Mg on Zr's site next to Ta on Zr's site in monoclinic ZrO2 (P21/c) (charge -2, spin 1/2, about C1 symmetry, nucleus: Zr with 7 O at 2.06 to 2.28 Å, 3.45 Å from the atom with the most spin) was studied in DD-PBE0 on HSE06 geometries (remark: hardly checked against measurements for such a metal; the isotropic part is numerically unsure by about 3 MHz; the isotropic part lacks core polarization), where its isotropic hyperfine parameter a for zirconium-91 equals -11.9 MHz.

Within PBEsol on HSE06 geometries, the complex formed by a phosphorus-for-silicon substitution and an yttrium-for-zirconium substitution in ZrSiO4 (I41/amd, tetragonal) (charge +1, spin 1/2, about Cs symmetry, nucleus: Zr with 8 O at 2.06 to 2.28 Å, 2.28 Å from the atom with the most spin) (remark: the isotropic part is numerically unsure by about 3 MHz; the isotropic part lacks core polarization) is found to have an isotropic hyperfine parameter a for zirconium-91 of 3.55 MHz.

Within DD-PBE0 on HSE06 geometries, the complex formed by a magnesium-for-hafnium substitution and an yttrium-for-hafnium substitution in HfZrO4 (Pc, monoclinic) (polar orthorhombic phase, Hf and Zr in alternate (001) planes, charge 0, spin 1/2, about C1 symmetry, nucleus: Zr with 7 O at 2.05 to 2.27 Å, 2.09 Å from the atom with the most spin) (remark: a lower, rearranged state exists; the isotropic part is numerically unsure by about 3 MHz; the isotropic part lacks core polarization) is found to have an isotropic hyperfine parameter a for zirconium-91 of 12.7 MHz.